DFT results

Task: estimate the PBE+D3(BJ) result for orthorhombic InB6N7 (Fmm2).
Answer: hole mass (harmonic mean over directions) 1.189 m_e

Task: estimate the DFT-PBE result for monoclinic Ge5HfN8 (Pm) (remark: doubtful).
Answer: hole mass (harmonic mean over directions) 1.601 m_e

Task: estimate the DFT (r2SCAN) result for trigonal ScY2Al3N6 (P3m1).
Answer: hole mass (harmonic mean over directions) 3.085 m_e

Q: What does TASK give for tetragonal Ga4PAs3 (I-42m) (-4.5% equibiaxial strain in (001))?
A: The hole mass (harmonic mean over directions) is 0.177 m_e.

Task: estimate the DFT (LDA) result for trigonal ScAlBN3 (P3m1).
Answer: hole mass (harmonic mean over directions) 1.317 m_e

Q: What does GLLB-SC give for cubic KBiTi2O6 (Fm-3m) (under an applied pressure of 8 GPa) (remark: doubtful)?
A: The hole mass (harmonic mean over directions) is 1.736 m_e.

Q: What does DFT-PBE give for BaSrTi2O6 (P4/mmm) (at 3 GPa) (remark: doubtful)?
A: The hole mass (harmonic mean over directions) is 1.163 m_e.

Q: What does DFT-PBE give for GaAlN2 (Cm) (+1.2% biaxial strain in the (001) plane)?
A: The hole mass (harmonic mean over directions) is 0.697 m_e, the energy relative to the unstrained cell is 3.439 meV/atom and the mean in-plane stress, positive in tension is 4.152 GPa.

Task: estimate the DFT-PBEsol result for monoclinic YSc4InN6 (Cm) (-4.5% [010] uniaxial strain, lateral dimensions fixed).
Answer: hole mass (harmonic mean over directions) 0.423 m_e and uniaxial stress, positive in tension -21.06 GPa

Task: estimate the vdW-DF2 result for monoclinic HfO2 (C2/m) (+0.8% equibiaxial strain in (100)) (remark: doubtful).
Answer: hole mass (harmonic mean over directions) 4.445 m_e

Task: estimate the DFT-PBE result for tetragonal La3Ti2N3O4 (I-4m2) (-3% equibiaxial strain in (001)).
Answer: hole mass (harmonic mean over directions) 0.670 m_e, energy relative to the unstrained cell 23.38 meV/atom and mean in-plane stress, positive in tension -9.517 GPa

Q: What does DFT-PBEsol give for monoclinic LaScSi2O7 (C2) (remark: doubtful)?
A: The hole mass (harmonic mean over directions) is 1.971 m_e.